Crystal & Space group & Theory & Ag–Zn nearest-neighbor distance [angstrom] & Sr–Ag nearest-neighbor distance [angstrom] \\
\hline
SrAg2Zn5 & Immm & DFT (r2SCAN) & 2.56 & 3.32 \\